Calculated properties

With r2SCAN with half a core hole, we obtain for an O atom (neighbours Ga at 1.90 Å (which has 4 O), Ga at 1.90 Å (4 O), Ga at 1.98 Å (4 O)) in a-InGaZnO4 (cooling rate 3 K/ps) (quenched structure 3, no defects, broadening of 1 eV, energy axis shifted so the ZnO peak matches experiment) (remark: not checked against measurements; a learned potential made the glass) an oxygen K-edge photoabsorption cross section at peak 1 of 2 of 1.22 Mb and a cross section at the 2nd of 2 maxima in the O K-edge NEXAFS of 1.36 Mb.